| Compound | Space group | Theory | Calculated density [g/cm³] | Energy above the convex hull of competing phases [meV per atom] | Atomisation energy per atom [eV/atom] | DOS at the Fermi level [per eV per atom] |
|---|---|---|---|---|---|---|
| NiIr₃Si₂ | P-4m2, tetragonal | r2SCAN meta-GGA | 13.51 | 34 | 6.41 | 0.54 |